First-principles data

Task: estimate the rev-vdW-DF2 result for TaHCp2 adsorbed on Si-terminated TaSi2(10-12).
Answer: minimum adsorbate–surface Ta–Si distance 2.57 Å, shortest adsorbate-surface Ta-Ta bond length 3.38 Å, minimum adsorbate–surface H–Ta distance 2.08 Å, maximum Ta–C bond distance in the adsorbate 2.42 Å, longest carbon-carbon bond length in the adsorbate 1.43 Å and Ta–H bond length in the adsorbate 1.87 Å